Calculated properties

α-Al2O3 [No. 167], carbon at the aluminum position next to carbon at the aluminum position, charge -2, atom: C with 1 C at 1.31 Å and 2 O at 1.32 to 1.42 Å, part of the defect | HSE06 ΔSCF on r²SCAN geometries (remark: such values missed their lab check) | C 1s core-level shift with respect to C_Al in the +1 charge state: -6.01 eV
third transition state in the aqueous cleavage of the Si-Si bond of SiH3-SiH3 (a cluster model of silicon) by HO2⁻ (keeping its O-O bond), 3 further explicit waters, etchant at 1 mol/L, associative path; at this point: 2 H transfers | ωB97M-V/SMD//B3LYP-D4 | central Si atomic charge (IAO): 1.01 e | intrinsic atomic orbital (IAO) charge of the departing silicon: -0.02 e
isolated K⁰–Te⁰ atom pair, most stable electronic state found, plus sign indicates excess positive charge on the Te side | scalar-relativistic r²SCAN | dipole moment at a separation of 0.6 Å: -2.75 D | dipole moment at a separation of 0.7 Å: -0.87 D | dipole moment at a separation of 0.8 Å: -1.69 D | dipole moment at a separation of 0.9 Å: -3.52 D | dipole moment at a separation of 1 Å: -4.06 D | dipole moment at a separation of 1.1 Å: -4.22 D
Ru [No. 194], (0001) cleavage with H occupying interstitial sites on the fracture plane, 15.79 H atoms/nm² (1 per primitive in-plane cell), charge-neutral supercell, cleaved between atomic layers 2.13 Å apart | r²SCAN | relaxed ΔW_sep per H atom (bulk-to-surface E_seg, negative if embrittling): -0.90 eV | relative change in relaxed work of separation with respect to the pure crystal: -40.4 %
bond scission in MoO(OH)Cl* to give MoOCl* and OH* on a β-Mo2N(001) slab terminated by Mo and N atoms | harmonic transition-state theory on RPBE//rev-vdW-DF2 | base-10 logarithm of the forward reaction rate constant in s⁻¹ at 200 °C: 7.1 | base-10 logarithm of the forward reaction rate constant in s⁻¹ at 300 °C: 8.1 | base-10 logarithm of the forward reaction rate constant in s⁻¹ at 400 °C: 8.8 | log10 of the reverse rate coefficient in s⁻¹ per surface site at 300 °C, for unit coverages of the reacting species: 9.8
4H-CSi [No. 186], hydrogen interstitial next to carbon on the silicon site, 4H polytype, charge +1, Cs symmetry, local vibrational mode: the highest of 6, mainly a stretch of C-H | PBEsol at r²SCAN's lattice | harmonic vibrational frequency (96-site supercell, single k-point): 2880 1/cm
HexSH adsorbed on hydroxylated monoclinic ZrO2(-111), with 4.5 bridging OH per nm², associative (non-dissociative) adsorption at 0.75 nm⁻² | rev-vdW-DF2//r²SCAN+rVV10 (remark: not checked against measurements; at best metastable, as a reacted form is lower in r2SCAN+rVV10) | binding energy to the surface (negative if bound): -1.05 eV
alpha-GaN, silver at the gallium position | HSE06 (remark: less sure for a partly filled d or f shell; the host's gap may be too narrow) | (1+/0) CTL above the VBM: 0.69 eV | donor ionization energy (1+/0): 2.52 eV | acceptor ionization energy (0/1-): 1.23 eV | (0/1-) CTL below the CBM: 1.99 eV | (1-/2-) CTL above the VBM: 1.83 eV | (1-/2-) CTL below the CBM: 1.38 eV
gas-phase dissociative electron attachment e⁻ + Hf(NMe2)3(OiPr) → Hf(NMe2)2(OiPr)⁻ + NMe2 | r²SCAN-D4//ωB97X-D3(BJ) (remark: not checked against measurements) | thermodynamic threshold energy at 0 K: 3.74 eV
mono-H-terminated Si(100)-(2×1) (one H bonded to each dimer atom), etch step (*Ge)(*Si)(*SiH)SiF + HF(g) + H2O(g) → (*Si)(*SiH)SiF2 + *GeH + H2O(g) (HF breaking the Si-Ge back bond, with H2O as the proton's relay; Ge in place of one of the site's Si neighbours), cell area 1.18 nm² | HSE06-D3(BJ)//r²SCAN+rVV10 (remark: r2SCAN+rVV10 missed its lab check on barriers; a higher saddle may lie on the way; the saddle covers only a later part of the step; the saddle covers only part of the step) | backward barrier from the adsorbed product state: 1.25 eV
hydroxylated monoclinic HfO2 (-111) facet with 2.3 terminal OH and 2.3 μ-OH groups per nm², surface Hf atom (bonded to 6 O, and to N of the adsorbate; 1.8 Å below the adsorbate-free surface's top heavy atom) beside the adsorbed product of the step O-Hf(NMe2)3* → O-HfH(NMe2)2* + MeN=CH2 (earlier: Hf(NMe2)4 binds at O-H and loses NMe2 as HNMe2), surface coverage 0.76 nm⁻² | r²SCAN ΔSCF on r²SCAN+rVV10 geometries (remark: its lab check passed, but had no case like this; the product may have lower forms; less sure for a transition metal in a compound) | Hf 4f7/2 BE shift from the substrate signal: -0.01 eV | initial-state Hf 4f7/2 chemical shift referenced to the substrate signal: 0.01 eV | final-state contribution to the Hf 4f7/2 core-level shift relative to the substrate peak: -0.02 eV
bare W(110), reaction [C4H10O3P]H* + MoCl5 → [C4H10O3P]MoCl4* + HCl at a full inhibitor layer of butylphosphonic acid (bound by BuPO3H2 → PC4H10O3* + ½ H2; 5.4 per nm²), 1.48 nm² cell | optB88-vdW//r²SCAN+rVV10 (remark: not checked against measurements; from a constrained structure, not a true saddle; the adsorbed precursor is ionized, so this holds only at about one per cell) | activation barrier from the adsorbed state: 2.72 eV
gas-phase reaction Si(CH3)3(OC(CF3)(CHC(CF3)(O))) → Si(CH3)(OC(CF3)(CHC(CF3)(O))) + C2H6 | ωB97M-V//PBE0-D3(BJ) (remark: not checked against measurements; a ground state's spin is unsure) | ΔH_rxn at 298 K: 176.1 kJ/mol
Rh(211) with adsorbed CH3F | rev-vdW-DF2 | ΔZPVE on adsorption: 0.02 eV | net Bader charge of the adsorbate: -0.02 e | work function change upon adsorption at one adsorbate per 1.07 nm²: -0.40 eV | highest harmonic wavenumber of the adsorbate: 3058 1/cm
amorphous oxide with a metal composition of In:Ga:Zn = 4:2:3, O atom (bonded to 1 Ga and 2 Zn; to 1 In, 1 Ga and 1 Zn without the defect; 2.73 Å from the defect) at an O vacancy (charge +2; the missing O was bonded to 2 In, 1 Ga and 1 Zn; nearest metals Zn at 2.0 Å, In at 2.2 Å, Ga at 2.3 Å, In at 2.6 Å and Zn at 3.1 Å) | r²SCAN (remark: not checked against measurements; a learned potential made the glass; without the cell's charged background, about 0.2 eV higher per unit of positive charge; with the core hole its sign may differ) | initial-state oxygen 1s core-electron binding energy minus its mean value in the film without defects: -0.49 eV | initial-state O 1s core-level binding energy shift relative to the same atom in the defect-free structure: -0.22 eV
amorphous In-Ga-Zn oxide (In:Ga:Zn = 1:1:4), Ga atom (bonded to 4 O; 3.96 Å from the defect) at an O vacancy holding one H (charge -1; as H on metal; the missing O was bonded to 1 Ga and 2 Zn; nearest metals Ga at 1.9 Å, Zn at 2.0 Å, Zn at 2.5 Å, Zn at 3.5 Å and Zn at 3.6 Å) | LAK on r²SCAN geometries (remark: such values missed their lab check; a learned potential made the glass; metals trap two of the electrons, and in HSE06 such forms are almost never as stable as charge +1; includes a lasting rearrangement of the glass) | ⁷¹Ga QCC (C_Q): 15.0 MHz
layered hexagonal (held flat) GaN with Zn on 12.5% of the cation sites and Hf on 12.5% of the cation sites, stress-free, one quasi-random Ga36Zn6Hf6N48 cell | r²SCAN+rVV10 | Q_Bader(Ga), mean: 1.69 e | Q_Bader(Hf), mean: 2.37 e | Q_Bader(Zn), mean: 1.14 e | Q_Bader(N), mean: -1.71 e
bare Co(0001), ordered monolayer of the alkyne C6H10 (R-C≡CH → RCC* + ½ H2, R = butyl), 5.44 molecules per nm², 2 per cell | optB88-vdW on rev-vdW-DF2 geometries (remark: this kind of calculation missed its lab check; such changes were mostly too negative; noisy by about 0.05 eV) | work function change upon coating: -1.37 eV
gas-phase formation of Al(SiH3)(CH3)2 and H2 from AlH(CH3)2 and SiH4 by silylation | PW6B95-D3(BJ)//ωB97X-D3(BJ) (remark: not checked against measurements) | enthalpy of activation at 298 K (singlet pathway, from separated reactants): 93.0 kJ/mol
interstitial H near the a-Al2O3/a-InGa3Zn2O8 interface, amorphous InGa3Zn2O8 layer, 3.0 Å away from interface 2, bonded to 1 oxygen when the charge is +1, and to 1 gallium and 1 indium when it is -1 | HSE06 (remark: one site in one model; shallow levels aren't counted; its depth differs with its charge) | stable defect charge from VBM to CBM of amorphous InGa3Zn2O8: 1 e
fragmentation of gaseous Ta(SH)4 into Ta(SH)3 and SH⁻ upon electron capture | r²SCAN-D4//ωB97X-D3(BJ) (remark: not checked against measurements; a ground state's spin is unsure) | thermodynamic threshold energy at 0 K: 1.62 eV
the aqueous cleavage of the Ti-O bond of Ti(OH)3-OTi(OH)3 (a cluster model of TiO2) by Cl⁻, 3 further explicit waters, etchant at 1 mol/L, a path on which the metal first binds the new group | ωB97M-V/C-PCM//B3LYP-D4 (remark: this method missed its lab check; includes the metal's uptake of water; the metal may hold too few waters; forms with a further bridge, which can be much lower, were left out) | G(reactant complex) − G(separated reactants) at 25 °C: -2.7 kJ/mol | ΔG_TS1 relative to the sum of the isolated reactants (Ti–Cl bond making, T = 25 °C): 61.8 kJ/mol | ΔG of the intermediate vs. separated reactants (bond intact, new ligand other than H2O on the metal, 25 °C): 40.0 kJ/mol | free energy of the second transition state (Ti–O bond breaking) relative to the isolated reactants at 25 °C: 58.0 kJ/mol | Gibbs free energy of the product complex relative to the separated reactants at 25 °C: 44.9 kJ/mol
monoclinic HfO2, space group P21/c, doped with indium (18.8% of cation sites) and containing 4.69% compensating oxygen vacancies, fully relaxed Hf26In6O61 supercell, one special quasi-random structure | HSE06 on r²SCAN+rVV10 geometries (remark: not checked against measurements) | theoretical E_gap (counting any defect levels): 5.04 eV
a-Ga-Zn-O (cation ratio Ga:Zn = 1:5), H atom (neighbours Zn at 1.66 Å (which has 3 O), Zn at 1.78 Å (3 O), Zn at 2.01 Å (2 O); nearest O at 2.77 and 2.79 Å) at an O vacancy holding one H (charge -1; as H on metal; the missing O was bonded to 1 Ga and 3 Zn; nearest metals Zn at 1.4 Å, Zn at 1.9 Å, Zn at 2.0 Å, Ga at 2.3 Å and Zn at 3.3 Å) | LAK on r²SCAN geometries (remark: such values missed their lab check, which had only other elements; a learned potential made the glass; it may ionize in a larger cell; metals trap two of the electrons, and in HSE06 such forms are almost never as stable as charge +1) | C_Q(²H): 0.055 MHz | quadrupolar asymmetry parameter ηQ: 0.52
SiIOCH(CH2N(CH3)2)(CH3) on Ni/Si-terminated NiSi(111) | r²SCAN+rVV10//rev-vdW-DF2 (remark: the same calculation in rev-vdW-DF2 missed its lab check) | formation energy (against CH4(g), NH3(g), H2O(g), SiH4(g), HI(g) and H2(g)): 1.56 eV
hafnium silicide (HfSi2) [No. 63], Si_Hf–V_Hf defect complex | RPBE + transition-state theory with r²SCAN vibrations (remark: the same calculation in r2SCAN missed its lab check on diffusion in compounds; a lower path may exist) | log10(D_defect,c / cm² s⁻¹) at 300 °C: -30.5
TiN(100) (clean surface), benzotriazole adsorbed, supercell area of 1.16 nm² | transition-state theory on r²SCAN+rVV10 (remark: not checked against measurements) | Arrhenius desorption activation energy of the intact molecule at 250 °C: 1.59 eV | log10 of the pre-exponential for desorption of the adsorbed molecule without reaction, in s⁻¹, at 250 °C: 18.2 | log10 k_des (k_des in s⁻¹) for desorption of the intact molecule at 150 °C: -0.8 | log10 k_des (k_des in s⁻¹) for desorption of the intact molecule at 250 °C: 2.8 | log10 k_des (k_des in s⁻¹) for desorption of the intact molecule at 350 °C: 5.3 | log10 k_des (k_des in s⁻¹) for desorption of the intact molecule at 450 °C: 7.0
MoOCl4 adsorbed on the Mo(321) surface precovered with 10.8 × 10^14 O atoms/cm², A = 1.11 nm² | rev-vdW-DF2 (remark: the layer rearranges into a higher form than its reference, and a lower one may exist; it may split as it lands) | net Bader charge of the adsorbate: -1.72 e | adsorption-induced work function shift Δφ: 0.78 eV | highest harmonic wavenumber of the adsorbate: 522 1/cm
the aqueous cleavage of the Si-Si bond of Si(SiH3)2(OH)-SiH3 (a cluster model of silicon) by OH⁻, 3 further explicit waters, etchant at 1 mol/L, associative path | PBE0-D3(BJ)/SMD//B3LYP-D4 (remark: this method missed its lab check) | G(reactant complex) − G(separated reactants) at 25 °C: -17.2 kJ/mol | Gibbs free energy of the first transition state (Si-O bond formation and H transfer) relative to the separated reactants at 25 °C: 39.4 kJ/mol | ΔG for forming the first intermediate, an adduct, from the separate reactants at 25 °C: 16.0 kJ/mol | G(TS2) − G(separated reactants) for the Si–Si bond-breaking step at 25 °C: 37.6 kJ/mol | relative Gibbs energy ΔG of INT2 (bond cleaved, incoming group bound to the central atom, 25 °C, separated reactants as zero): 10.4 kJ/mol | free energy of the third activated complex (H transfer) relative to the sum of the individual reactant free energies at 25 °C: 7.8 kJ/mol
β-Si3N4(0001) with 6.0 F and 6.0 NH per nm², surface F atom (bonded to Si; level with the surface's top heavy atom; one of 9 alike) | r²SCAN ΔSCF on r²SCAN+rVV10 geometries (remark: its lab check passed, but had no case like this) | F 1s binding energy (referenced to the vacuum level, calibrated to one measured line): 691.83 eV
gaseous Zn(iPr-amd)2, iPr-amd: N,N'-diisopropylacetamidinato | PBE0-D3(BJ) | permanent electric dipole moment: 0.04 D | highest occupied molecular orbital eigenvalue, ε_HOMO: -5.46 eV | theoretical E_gap (HOMO-LUMO): 5.21 eV | ZPVE: 1279.5 kJ/mol | standard entropy S° at 298 K: 759 J/(mol K) | ω of the strongest IR band (harmonic): 1581 1/cm
Na/In co-substituted wurtzite ZnO with cation-site fractions of 8.33% Na and 8.33% In, fully relaxed Zn40Na4In4O48 supercell, one special quasi-random structure | r²SCAN+rVV10 (remark: this method missed its lab check) | ion-clamped dielectric constant perpendicular to c: 4.50 | out-of-plane optical dielectric constant (parallel to c): 4.54